Calculated properties

titanium (P6$_3$/mmc), substitutional K impurity by RPBE on r2SCAN geometries (remark: not checked against measurements) → solution energy (against bulk K) 4.64 eV
titanium diboride (P6/mmm), Os dopant on a Ti site, rich limits set by the pure elements or spontaneous vacancies, ignoring other compounds by r²SCAN (remark: not checked against measurements; may not be converged with the cell's size) → solution energy (Ti-rich, Os from bulk Os) 4.65 eV, solution energy (B-rich, Os from bulk Os) 1.29 eV
tungsten (Im-3m), substitutional Hf impurity by optB86b-vdW on r2SCAN geometries (remark: not checked against measurements) → solution energy (against bulk Hf) -0.27 eV
cobalt disilicide (Fm-3m), Pd interstitial by r²SCAN (remark: not checked against measurements; it pushes an atom of Co off its site) → solution energy (against bulk Pd) -0.10 eV
interstitial Ir in amorphous SiBCN containing 8% H, charge +1, Fermi level at mid-gap, mean over cells' lowest sites by r²SCAN (remark: not checked against measurements; the glass is a bond-switching model; the guest binds to a flaw of the glass in some cells; an electronic state is unsure; the glass settled further in some cells) → solution energy (against bulk Ir) 0.41 eV, solution energy (against a free Ir atom) -6.70 eV
interstitial Y in amorphous MoN, relaxed from the largest voids, mean over sites by RPBE on r2SCAN geometries (remark: not checked against measurements; a learned potential made the glass; the glass settled further at some sites) → solution energy (against bulk Y) -1.96 eV
PtAl2 (Fm-3m), Ni on Al's site, rich limits set by the pure elements or spontaneous vacancies, ignoring other compounds by RPBE on r2SCAN geometries (remark: not checked against measurements) → solution energy (Pt-rich, Ni from bulk Ni) -0.04 eV, solution energy (Al-rich, Ni from bulk Ni) 1.28 eV
tantalum (Im-3m), Pd interstitial by PBEsol on r2SCAN geometries (remark: not checked against measurements) → solution energy (against bulk Pd) 3.60 eV
single Au impurity in carbon-doped silicon oxide (SiCOH) with 25% CH$_2$ bridging, charge +3, Fermi level at mid-gap, mean over cells' lowest sites by HSE06 on r2SCAN geometries (remark: not checked against measurements; the glass is a bond-switching model) → solution energy (against a free Au atom) 6.32 eV
interstitial Ir in amorphous WO$_3$, charge +2, Fermi level at mid-gap, mean over cells' lowest sites by PBEsol on r2SCAN geometries (remark: not checked against measurements; a learned potential made the glass; the glass settled further in some cells; charge or spin leaves the guest in some cells) → solution energy (against bulk Ir) 0.00 eV, solution energy (against a free Ir atom) -8.37 eV
Ir-Al compound IrAl (Pm-3m), Ge dopant on an Al site by optB86b-vdW on r2SCAN geometries (remark: not checked against measurements) → solution energy (against bulk Ge and bulk Al) 2.55 eV
InGaZnO$_4$ in non-crystalline form, one N2 molecule, at one cell's lowest site, centred 1.25 Å from the nearest atom of the undisturbed glass, closest contact N to In 2.45 Å by PBE0-D3(BJ) on r2SCAN+rVV10 geometries (remark: not checked against measurements; a learned potential made the glass; bonds of the glass change) → solution energy (from the free gas, negative if bound) 1.26 eV
scandium trialuminide (Pm-3m), Zr dopant on a Sc site, rich limits set by the pure elements or spontaneous vacancies, ignoring other compounds by optB86b-vdW on r2SCAN geometries (remark: not checked against measurements) → solution energy (Al-rich, Zr from bulk Zr) -1.97 eV, solution energy (Sc-rich, Zr from bulk Zr) -0.05 eV
interstitial Bi in amorphous La$_2$O$_3$, charge 0, mean over cells' lowest sites by DD-PBE0 on r2SCAN geometries (remark: not checked against measurements; a learned potential made the glass; the glass settled further in some cells; this method may prefer other sites) → solution energy (against a free Bi atom) -1.50 eV
niobium nitride (Nb$_4$N$_3$) (I4/mmm), Sn dopant on a N site, the lowest of the inequivalent sites by RPBE on r2SCAN geometries (remark: not checked against measurements) → solution energy (against bulk Sn and N2) 8.99 eV
iridium monosilicide (Pnma), La dopant on an Ir site by PBEsol on r2SCAN geometries (remark: not checked against measurements) → solution energy (against bulk La and bulk Ir) 3.08 eV
Os-Al compound OsAl (Pm-3m), Hf dopant on an Al site, rich limits set by the pure elements or spontaneous vacancies, ignoring other compounds by PBEsol on r2SCAN geometries (remark: not checked against measurements) → solution energy (Os-rich, Hf from bulk Hf) -1.11 eV, solution energy (Al-rich, Hf from bulk Hf) -0.40 eV
Ta2C (P-3m1), interstitial Au by RPBE on r2SCAN geometries (remark: not checked against measurements) → solution energy (against bulk Au) 6.74 eV
tantalum nitride (Ta$_5$N$_6$) (P6$_3$/mcm), Ru dopant on a N site by r²SCAN (remark: not checked against measurements; the ideal crystal is unstable in this method) → solution energy (against bulk Ru and N2) 4.27 eV
interstitial In in amorphous Ru$_{50}$Zr$_{50}$, relaxed from the largest voids, mean over sites by PBEsol on r2SCAN geometries (remark: not checked against measurements; a learned potential made the glass) → solution energy (against bulk In) -0.04 eV
V2N (P-31m), Li on V's site, rich limits set by the pure elements or spontaneous vacancies, ignoring other compounds by r²SCAN (remark: not checked against measurements) → solution energy (V-rich, Li from bulk Li) 1.23 eV, solution energy (N-rich, Li from bulk Li) -0.41 eV
an extra Ni atom in amorphous LaAlO3, charge -1, Fermi level at mid-gap, mean over cells' lowest sites by r2SCAN+rVV10 on r2SCAN geometries (remark: not checked against measurements; a learned potential made the glass; charge or spin leaves the guest in some cells) → solution energy (against bulk Ni) 3.42 eV, solution energy (against a free Ni atom) -1.43 eV
Mo3Si (Pm-3n), P trapped at a vacancy of Mo, P next to 6 Mo and 3 Si, including the vacancy's formation, P taken from P2 gas, removed Mo referred to the pure element by RPBE on rescaled r2SCAN geometries (remark: not checked against measurements) → solution energy (without zero-point energy) 0.55 eV, solution energy (with zero-point energy from r2SCAN) 0.58 eV
MoN (Pnma), interstitial Mg by PBEsol on r2SCAN geometries (remark: not checked against measurements; the perfect host can distort, which makes this less sure) → solution energy (against bulk Mg) 7.28 eV
added Ti atom in organosilicate glass (SiCOH), methyl-to-silicon ratio 2:3, charge +2, Fermi level at mid-gap, mean over cells' lowest sites by HSE06 on r2SCAN geometries (remark: not checked against measurements; the glass is a bond-switching model) → solution energy (against a free Ti atom) -3.10 eV
tantalum disilicide (P6$_2$22), S interstitial, most stable site, S takes a site of Si and pushes that atom out, S next to 3 Si and 4 Ta, host Si displaced off the lattice sites, S taken from H2S with release of H2 by r²SCAN (remark: not checked against measurements) → solution energy (without zero-point energy) 5.44 eV, solution energy (with zero-point energy) 5.37 eV
molybdenum phosphide (P-6m2), In dopant on a P site by PBEsol on r2SCAN geometries (remark: not checked against measurements) → solution energy (against bulk In and bulk P) 3.61 eV
ZrSi2 (Cmcm), Mn on Zr's site by optB86b-vdW on r2SCAN geometries (remark: not checked against measurements) → solution energy (against bulk Mn and bulk Zr) 2.90 eV
dimolybdenum carbide (Pbcn), In dopant on a Mo site, rich limits set by the pure elements or spontaneous vacancies, ignoring other compounds by RPBE on r2SCAN geometries (remark: not checked against measurements) → solution energy (Mo-rich, In from bulk In) 2.86 eV, solution energy (C-rich, In from bulk In) 2.58 eV
Ta4N5 (I4/m), Ga on Ta's site by r²SCAN (remark: not checked against measurements) → solution energy (against bulk Ga and bulk Ta) 2.92 eV
rhodium (Fm-3m), substitutional Cd impurity by PBEsol on r2SCAN geometries (remark: not checked against measurements) → solution energy (against bulk Cd) 0.51 eV
Mo3Al (Pm-3n), Na on Al's site by r²SCAN (remark: not checked against measurements) → solution energy (against bulk Na and bulk Al) 4.67 eV